DFT results

Q: What does r2SCAN, with a whole hole give for (NO2)PtF6 (Cmmm) (remark: may be 1 to 2 eV off in a magnet with no gap)?
A: The position of the first N K-edge XANES peak (full core hole) is 405.75 eV, the first-inflection energy of the nitrogen K absorption edge with a full 1s core hole is 405.3 eV and the position of the nitrogen K-edge absorption maximum in the full core-hole (FCH) approximation is 405.8 eV.